First-principles data

* gas-phase dissociative electron attachment e⁻ + InMe2Ph → InMePh⁻ + CH3: PBE0-D3(BJ)//ωB97X-D3(BJ) (remark: not checked against measurements) thermochemical threshold energy at 0 K 1.19 eV
* reaction Ir(CH₂CHCH₂)(CO)₃* + O* → Ir(CO)₃* + CH₂CH(CH₂)O* on the Ir(211) surface: harmonic transition-state theory on r²SCAN+rVV10//rev-vdW-DF2 (remark: the same calculation in rev-vdW-DF2 missed its lab check on barriers; the barrier may be far too high, as the path may not begin at the reactant's lowest pose; only an estimate, as no saddle converged; further bonds break past the saddle) log10 of the forward rate constant in s⁻¹ (200 °C, per site at unit coverages) -2.8, log10 of the forward rate constant in s⁻¹ (300 °C, per site at unit coverages) 0.1, log10 of the forward rate constant in s⁻¹ (400 °C, per site at unit coverages) 2.2, log10 of the backward rate constant in s⁻¹ (300 °C, per site at unit coverages) -7.9
* In3AlAs4 in P-43m, Mg on In's site, an ordered alloy: r²SCAN+rVV10 with HSE06 band edges + a hydrogenic model with r²SCAN's band mass (remark: spin-orbit coupling matters here, and is left out; this method missed its lab check) transition level above valence band (0/-1) 0.04 eV, transition level below conduction band (0/-1) 0.99 eV
* gas-phase reaction Al(CH2CHCH2)(N(CH3)2)2 → Al(CH2CHCH2)(N(CH3)2) + N(CH3)2: a collision-limit estimate on CCSD(T)//PBE0-D3(BJ) with Lindemann falloff (remark: not checked against measurements) log10 of an upper bound on the rate constant in s⁻¹ (300 °C, in 100 Pa of N2) -16.5
* NH₃ adsorbed on the Al-terminated Al₃Ta(110) surface: detailed balance with unit sticking on optB88-vdW//rev-vdW-DF2 (remark: the same calculation in rev-vdW-DF2 missed its lab check on binding energies) log10 of the desorption rate constant in s⁻¹ (200 °C) 6.7, log10 of the desorption rate constant in s⁻¹ (300 °C) 8.1, log10 of the desorption rate constant in s⁻¹ (400 °C) 9.0
* low-quartz SiO₂ (0001) surface covered with geminal silanols at 9.7 OH groups per nm², etch step (*O)Si(OH)3 + H2O(g) → *OH + Si(OH)4(g) (H2O breaking the last Si-O back bond; once the site has reacted with 1 H2O), 1.44 nm² cell: RPBE//r²SCAN+rVV10 (remark: not checked against measurements) adsorption energy before reaction (negative if bound) -0.29 eV, reaction energy (from the separated reactants to the separated products) 0.12 eV, reaction energy (from the separated reactants to the separated products, at the best site found) -0.14 eV, reaction energy (from the separated reactants to the adsorbed products, before desorption) -0.26 eV
* bare Cu(111) surface, reaction HfI4 → HfI3* + I* at a full inhibitor layer of butanethiol (bound by BuSH → C4H9S* + ½ H2; 6.1 per nm²), 1.48 nm² cell: optB88-vdW//r²SCAN+rVV10 (remark: not checked against measurements; a higher saddle may lie on the way; an inhibitor lifts off the surface, over an unknown barrier; an unconfirmed saddle; includes a rearrangement of the surface; the inhibitors move aside, over an unknown barrier) transition-state energy (relative to the separated reactants) 1.38 eV, activation barrier (from the adsorbed state) 1.96 eV, shift of the transition-state energy by the inhibitor (inhibited less uninhibited surface, each at its best site) 3.34 eV
* 2H-WS2 in P63/mmc, interstitial N: r²SCAN+rVV10 with HSE06 band edges (remark: a lower state may be missing) zero phonon line (electron capture at charge 0) 0.92 eV, relaxation energy (electron capture at charge 0) 0.13 eV, mean phonon energy (electron capture at charge 0) 32 meV, lower bound on the Huang Rhys factor (electron capture at charge 0) 4.1, classical barrier to nonradiative capture (electron capture at charge 0) 1.15 eV, emission width at 300 K (electron capture at charge 0) 0.21 eV
* hafnon (hafnium silicate), H substituting for O: r2SCAN (remark: this charge state isn't settled) distance from the H atom to its nearest neighbour, Hf (charge -2) 1.85 Å, displacement of the H atom from the lattice site (charge -2) 1.05 Å, distance from the H atom to its nearest neighbour, Si (charge -3) 1.76 Å, displacement of the H atom from the lattice site (charge -3) 1.06 Å
* Se-doped InAs (F-43m, 2.8×10²⁰ cm⁻³, 1.56% of As sites substituted), periodic array of neutral dopants, at the undoped r2SCAN+rVV10 lattice, no spin-orbit coupling: LAK on r²SCAN geometries (remark: the same calculation in HSE06 missed its lab check) theoretical change in the band gap (undoped host with as many electrons in jellium) -0.004 eV
* tetragonal (P4mm) BaTiO₃(001) sandwiched between SrO-terminated SrIrO₃(001) electrodes under short-circuit conditions, 17 cation planes thick, ending in TiO2, cubic perovskite SrIrO3 strained to fit the film, abrupt single-domain model: LDA on r²SCAN+rVV10 geometries (remark: not checked against measurements; a band edge may be pinned at the Fermi level) out-of-plane electric field in the film (negative if it opposes the polarization) -1.8 MV/cm
* loss of one H atom from adsorbed SiH₃F to the surface, forming SiH₂F* and H*, on Si-terminated Mo₃Si(110): RPBE//rev-vdW-DF2 (remark: no saddle was found on the path; the top lies below the separated reactants or products) energy of the proposed path's top above the adsorbed reactant 0.21 eV, energy of the proposed path's top relative to the gas-phase reactant -0.78 eV
* hydrogen ingress at the (111) face of platinum, the most weakly bound atom of an adsorbed layer of 14.8 H atoms/nm² (7 per cell), with the others left on the surface, from its most stable site on the surface to that up to 2.15 Å deep, no tunneling: RPBE + harmonic transition-state theory on rescaled rev-vdW-DF2 geometries and vibrations (remark: not checked against measurements) log10 of the rate constant in s⁻¹ (200 °C) 3.8, log10 of the rate constant in s⁻¹ (300 °C) 5.4, log10 of the rate constant in s⁻¹ (400 °C) 6.5
* N-doped 3C-SiC (F-43m) with 3.12% of the Si sites substituted (1.5×10²¹ cm⁻³), periodic array of neutral dopants, at the undoped r2SCAN lattice, site symmetry 3m, no spin-orbit coupling: HSE06 on r²SCAN geometries (remark: not checked against measurements) dopant scattering potential for electrons (rms matrix element times cell volume, between states 1.44 Å⁻¹ apart and 0.00 eV from the band edge) 23 eV Å³
* twin boundary on the (214) plane in C11b MoSi₂: RPBE (remark: not checked against measurements) work of separation 2.64 J/m²
* non-crystalline Ga₂O₃, Ga atom (neighbours O at 1.90, 1.90, 1.92, 1.99 and 2.00 Å; nearest metal Ga at 2.84 Å; 3.65 Å from the defect) at an O vacancy (charge +1; the missing O was bonded to 3 Ga; nearest metals Ga at 1.7 Å, Ga at 2.1 Å, Ga at 2.4 Å, Ga at 2.6 Å and Ga at 3.3 Å): r2SCAN (remark: not checked against measurements; a learned potential made the glass; this method's Ga and In couplings were 30 to 70% too small in two measured radicals; the isotropic part lacks core polarization; this form is never the stable one in HSE06) isotropic ⁶⁹Ga hyperfine coupling 37.9 MHz, principal ⁶⁹Ga hyperfine value (smallest in size) 36.2 MHz, principal ⁶⁹Ga hyperfine value (middle in size) 36.6 MHz, principal ⁶⁹Ga hyperfine value (largest in size) 40.8 MHz
* gas-phase reaction WF(OH)5 → WF(OH)4 + OH: PBE0-D3(BJ) (remark: not checked against measurements) bond dissociation enthalpy at 298 K 330.6 kJ/mol, reaction entropy at 298 K and 1 bar 155 J/(mol K)
* SF₄ adsorbed on hydroxylated monoclinic ZrO₂(1̄11) with 4.5 × 10¹⁴ bridging OH per cm², coverage 0.75 per nm², intact: HSE06-D3//r²SCAN+rVV10 (remark: not checked against measurements; at best metastable, as a reacted form is lower in r2SCAN+rVV10) adsorption energy (negative if bound) -0.84 eV
* amorphous InGaZnO_x (In/Ga/Zn molar ratio 4/1/1), In atom (bonded to 4 O; 2.72 Å from the defect) at interstitial H (charge +1; as a hydroxyl; nearest metals In at 2.6 Å, In at 2.6 Å, In at 2.7 Å, In at 3.2 Å and In at 3.5 Å): HSE06 on r²SCAN geometries (remark: such values missed their lab check, which had only other elements; a learned potential made the glass; the structure isn't a minimum in HSE06) quadrupole coupling C_Q of ¹¹⁵In 231 MHz
* amorphous InGaZnO_x (In/Ga/Zn molar ratio 3/1/2), Zn atom (neighbours O at 1.94, 2.04, 2.16 and 2.21 Å; H at 1.66 Å; nearest metal Zn at 2.90 Å; 1.66 Å from the defect) at interstitial H (charge -1; as H on metal; nearest metals Zn at 1.7 Å, In at 2.0 Å, Ga at 2.9 Å, Zn at 2.9 Å and Zn at 3.2 Å): r2SCAN (remark: not checked against measurements; a learned potential made the glass; usually not the lowest form at this charge; without the cell's charged background, about 0.2 eV higher per unit of positive charge; with the core hole its sign may differ) initial-state Zn 1s binding-energy shift (relative to its element's mean in the defect-free film) 0.51 eV, initial-state Zn 1s binding-energy shift (relative to the same atom without the defect) 0.58 eV
* the gas-phase dissociative electron attachment e⁻ + CFBrI → CFBr + I⁻: CCSD(T)//ωB97X-D3(BJ) (remark: not checked against measurements) thermochemical threshold energy at 0 K -1.73 eV
* Ti(CH2)(CH3)Cp2 adsorbed on Si-terminated C54-TiSi2(111): RPBE//rev-vdW-DF2 (remark: the same calculation in rev-vdW-DF2 missed its lab check) formation energy (against Ti(s), CH4(g) and H2(g)) 13.66 eV
* pre-reaction complex of the gas-phase ligand exchange MoCl₅ + Al(CH₃)₃ → Mo(CH₃)Cl₄ + Al(CH₃)₂Cl, doublet: ωB97X-D3(BJ) entropy at 298 K and 1 bar relative to the separated reactants -163.3 J/(mol K), total Hirshfeld charge on the first reactant's atoms 0.28 e, net spin population on the first reactant's atoms 0.99
* Hf₉Ni₁₁ in I4/m, tetragonal, r2SCAN structure: r²SCAN + spin-orbit coupling + Boltzmann transport with a constant mean free path (remark: the same calculation in r2SCAN missed its lab check) ordinary weak-field Hall coefficient at 295 K (negative if electron-like) (field along a) 2.66 ×10⁻¹⁰ m³/C, ordinary weak-field Hall coefficient at 295 K (negative if electron-like) (field along c) 8.03 ×10⁻¹⁰ m³/C, ordinary weak-field Hall coefficient at 295 K (negative if electron-like) (averaged over directions) 4.45 ×10⁻¹⁰ m³/C
* ZnO (wurtzite), Li content 25% and B content 25% of cation sites, stress-free, one quasi-random Zn24Li12B12O48 cell: r²SCAN+rVV10 mean Bader charge of Zn 1.30 e, mean Bader charge of Li 0.89 e, mean Bader charge of B 2.42 e, mean Bader charge of O -1.48 e
* pseudomorphic silver on titanium (0001), 3 monolayers: r²SCAN+rVV10 (remark: the slab's magnetism may be an artefact) work function 4.42 eV, shortest distance from the first layer to substrate Ti 2.88 Å, magnitude of the top layer's Hirshfeld spin moment per atom 0.00 μB, top layer's d-band centre relative to the Fermi level -4.34 eV
* glassy Si₃N₄, one Ne atom, at one cell's lowest site, centred 2.43 Å from the nearest atom of the undisturbed glass, closest contact Ne to N 2.50 Å, at rest: r²SCAN+rVV10 (remark: a learned potential made the glass) Bader charge of Ne -0.05 e, largest displacement of an atom of the glass 0.08 Å, strain energy of the glass 0.04 eV
* 3C-SiC in F-43m, Y on C's site: r2SCAN distance from the Y atom to its nearest neighbour, Si (charge +4) 2.50 Å, displacement of the Y atom from the lattice site (charge +4) 0.97 Å, distance from the Y atom to its nearest neighbour, Si (charge +3) 2.47 Å, displacement of the Y atom from the lattice site (charge +3) 0.99 Å, distance from the Y atom to its nearest neighbour, Si (charge +2) 2.47 Å, displacement of the Y atom from the lattice site (charge +2) 0.95 Å
* cyclo[CH2CH2CH2CHCH] adsorbed on Mo(321): rev-vdW-DF2 zero-point energy change on adsorption -0.03 eV, net Bader charge on the adsorbate -0.59 e, work function change on adsorption (one adsorbate per 1.11 nm²) -0.49 eV, highest harmonic wavenumber of the adsorbate 3005 cm-1
* the gas-phase ion-pair formation e⁻ + AsH2(SMe) → AsH(SMe)⁺ + H⁻ + e⁻: PBE0-D3(BJ)//ωB97X-D3(BJ) (remark: not checked against measurements) thermochemical threshold energy at 0 K 9.78 eV
* clean (100) surface of TiN, reaction Si2Cl6 → SiCl3* + SiCl3* (dissociative adsorption; SiCl3 = trichlorosilyl), 1.16 nm² cell: r²SCAN+rVV10 (remark: not checked against measurements) adsorption energy before reaction (negative if bound) -3.07 eV, reaction energy (from the separated reactants to the product) -2.90 eV, reaction energy (from the separated reactants to the product, at the best site found) -3.40 eV
* CdTiO₃ (ilmenite type), stress-free: HSE06 on r²SCAN+rVV10 geometries (remark: not checked against measurements; the ilmenite-type cell's phonons weren't tested) energy relative to the perovskite phase -196.4 meV per formula unit